DFT results

formula; symmetry; case; theory; mean distance from N to 4 Cu neighbours (for the other of the defect's two N) [Å]; mean distance from N to 4 Cu neighbours (for one of the defect's two N) [Å]
Cu2O; Pn-3m; N on O's site next to N on O's site, charge -1, D2d symmetry; PBEsol at r²SCAN's lattice; 1.803; 1.802